DFT results

* gas-phase dissociative ionization e⁻ + Ti(NMe2)2(OH)2 → Ti(NMe2)(OH)2⁺ + NMe2 + 2 e⁻: ωB97M-V//ωB97X-D3(BJ) (remark: not checked against measurements) thermochemical threshold E_th(0 K) 9.57 eV
* BiI₂ + I⁺ + 2e⁻ channel in the electron ionization of gas-phase BiI₃: CCSD(T)//ωB97X-D3(BJ) (remark: not checked against measurements) thermochemical threshold E_th(0 K) 12.07 eV
* electron ionization of gaseous W(CO)₃ with neutral loss of W(CO)₂ to leave CO⁺ and 2 free electrons: r2SCAN-D4//ωB97X-D3(BJ) (remark: not checked against measurements) thermochemical threshold E_th(0 K) 16.89 eV
* gas-phase dissociative ionization e⁻ + GaBr3(py) → GaBr2(py)⁺ + Br + 2 e⁻, py: pyridine: PBE0-D3(BJ)//ωB97X-D3(BJ) (remark: not checked against measurements) thermochemical threshold E_th(0 K) 9.77 eV
* electron ionization of gaseous C₂F₅COF with neutral loss of C₂F₅ to leave FCO⁺ and 2 free electrons, parent molecule: pentafluoropropionyl fluoride: PBE0-D3(BJ)//ωB97X-D3(BJ) thermochemical threshold E_th(0 K) 12.98 eV
* the gas-phase dissociative ionization e⁻ + AgI → Ag⁺ + I + 2 e⁻: PBE0-D3(BJ)//ωB97X-D3(BJ) (remark: not checked against measurements; includes a large, rough spin-orbit shift) thermochemical threshold E_th(0 K) 10.02 eV
* the gas-phase dissociative ionization e⁻ + SnH3I → SnH2I + H⁺ + 2 e⁻: PBE0-D3(BJ)//ωB97X-D3(BJ) (remark: not checked against measurements) thermochemical threshold E_th(0 K) 16.60 eV
* gas-phase dissociative electron attachment e⁻ + CMe4 → tBu + CH3⁻, parent molecule: neopentane: PBE0-D3(BJ)//ωB97X-D3(BJ) (remark: not checked against measurements) thermochemical threshold E_th(0 K) 3.54 eV